Computed values

Formula; Case; Functional; Remark; Diagonal component of the surface stress tensor along the 5.04 Å cell edge (tension positive) [N/m]; Surface stress τ transverse to the 5.04 Å unit-cell edge (τ > 0 tensile) [N/m]; Magnitude of the shear component of the surface stress along the 5.04 Å axis [N/m]
a free-standing (100) film of 6 cation layers cut from polar orthorhombic (Pca21) Hf0.5Zr0.5O2; polar axis c, Hf and Zr in alternate planes, 1×2 cell, bare; r²SCAN+rVV10; not checked against measurements; 1.04; 0.92; 5.66
slab model of the orthorhombic Pca21 HfO2 (010) surface (free-standing, 6 cation layers); polar axis c, with 1 × (O replaced by 2 F) on each face per 26 Å² cell; r²SCAN+rVV10; not checked against measurements; -1.49; 0.98; 0.55